Ge3 Nb5 [I4/mcm] by r²SCAN → unscreened Drude plasma frequency ħω_p 2.86 eV, energy of the lowest plasmon mode 20.60 eV, opaque-surface solar absorptance α_sol 43 %, visible light transmittance of a 10 nm film 20 %, width of the hyperbolic frequency range 0.00 eV, average interband contribution to Im(ε) in the 800–2500 nm range 42
Hf2CAs [R3m] by r²SCAN → interband ε2 at 0.5 eV 13, interband ε2 at 0.75 eV 11, interband ε2 at 1 eV 6.1, interband ε2 at 1.25 eV 5.5, interband ε2 at 1.5 eV 8.0, interband ε2 at 2 eV 11
C12H11ClO [Cc] by r2SCAN + SOC → r2SCAN Eg w/ SOC 2.25 eV
CaTi3Bi4 [Fmmm] by r²SCAN → Ti–Bi nearest-neighbor distance 2.89 Å, Ca–Bi nearest-neighbor distance 3.21 Å
Ba1 Sn3 [P6_3/mmc] by r²SCAN → dip position in the reflection spectrum 530 nm, dip reflectance 57 %
Tb4OsBr4 [C2/c] by r2SCAN+rVV10 → me* (DOS) 6.5 m₀, electron effective density of states (Nc) at 300 K 4.2e+20 cm^-3, spacing of the two lowest CBs 0.00 eV, hole effective mass mp* 1.9 m₀, mh* (DOS) 5.2 m₀, NV (300 K) 3e+20 cm^-3
In2 La2 Pd1 Rh3 [P3m1] by r²SCAN → bulk elastic modulus 79 GPa
Al3 Ca2 Ir2 [C2/m] by r²SCAN → E_form -0.77 eV atom⁻¹
Cs2Er2PuS6 [C2/m] by r2SCAN+rVV10 → me* (DOS) 15 m₀, electron effective density of states (Nc) at 300 K 1.5e+21 cm^-3, CB1–CB2 separation within the CBM spin channel 0.18 eV, hole effective mass mp* 2.2 m₀, mh* (DOS) 3.2 m₀, NV (300 K) 1.4e+20 cm^-3
Al1 Ga4 Y1 [Pmma] by r²SCAN → average QTAIM atomic volume of Y 15.4 Å3, average QTAIM atomic volume of Ga 20.2 Å3, average QTAIM atomic volume of Al 15.0 Å3
Hf6InSb2 [P-62m] by r²SCAN → occupation n_5s per Sb atom 1.4, Sb 5s-band center vs. EF (occupied states) -10.67 eV, occupation n_5p per Sb atom 3.6, Sb 5p-band center vs. EF (occupied states) -4.04 eV
In1 Pd2 Rh1 Sn2 Y3 [Amm2] by r²SCAN → reflectance at a wavelength of 450 nm 47 %, reflectance at a wavelength of 550 nm 47 %, reflectance at a wavelength of 633 nm 47 %, reflectance at a wavelength of 650 nm 47 %
B1 Mo1 W1 [Fmmm] by r²SCAN → ρλ along the worst axis 9.24 ×10⁻¹⁶ Ω m²
YSc2GeC [P4/mmm] by r²SCAN → unscreened Drude plasma frequency ħω_p 3.09 eV, energy of the lowest plasmon mode 14.84 eV, interband threshold energy Eib 0.59 eV, opaque-surface solar absorptance α_sol 55 %, visible light transmittance of a 10 nm film 30 %, width of the hyperbolic frequency range 0.00 eV
HfNb2Zn [P4/mmm] by r²SCAN → average interband contribution to Im(ε) in the 800–2500 nm range 54
Ac1 Al1 Pd4 [Cmmm] by r²SCAN → optical dielectric constant (real part, 633 nm) -5.8, imaginary part of the relative permittivity at 633 nm 19